W diffusion along the (11-23)[1-100] symmetric tilt grain boundary in hcp Ru was studied in DFT (PBEsol) (remark: the same calculation in r2SCAN missed its lab check), where its E_m of the W–vacancy complex on Ru sites, ∥ [1-100] equals 1.36 eV, its E_m of the W–vacancy complex on Ru sites, ∥ [11-2-2] equals 1.36 eV and its W interstitial(cy) migration barrier along [1-100] equals 1.05 eV.